Simulation summary

1. Sr9Cd4Bi9 (space group #55), biaxially strained by +2% in the (010) plane, cell otherwise fixed: DFT-PBEsol density of states within about 0.4 eV of the Fermi level 0.295 states/eV per atom, energy relative to the unstrained cell 6.513 meV/atom, mean in-plane stress, positive in tension 1.451 GPa
2. Sc2Ni2Ge3 (space group #63), -0.5% isotropic strain within the (001) plane: DFT-r2SCAN volume 15.6 Å³/atom